Simulation summary

Task: estimate the r2SCAN+U result for NaPuCl6 in Fm-3m.
Answer: ΔH_f -1.7 eV atom⁻¹

Q: What does r2SCAN meta-GGA give for Sc₃Ni₂₀P₆ in Fm3̄m?
A: The ΔH_f is -0.6 eV atom⁻¹.

Task: estimate the r2SCAN+rVV10 result for C₁₄H₁₄MnN₄O₄ in Iba2.
Answer: ΔH_f -0.3 eV atom⁻¹

Q: What does r2SCAN meta-GGA give for Ti₄FePd₃ in P4/mmm?
A: The ΔH_f is -0.5 eV atom⁻¹.

Task: estimate the r2SCAN+rVV10 result for SrCaCuO₂Br₂ in I4mm.
Answer: ΔH_f -2.2 eV atom⁻¹

Task: estimate the r2SCAN+U result for MgNi2(SeO3)2Cl2 in C2/m.
Answer: ΔH_f -1.3 eV atom⁻¹

Task: estimate the r2SCAN meta-GGA result for Ca₂IrZn₃Ge₄ in P4̄m2.
Answer: ΔH_f -0.4 eV atom⁻¹

Q: What does r2SCAN+U give for SmBiNi₂O₆ in R3?
A: The ΔH_f is -1.8 eV atom⁻¹.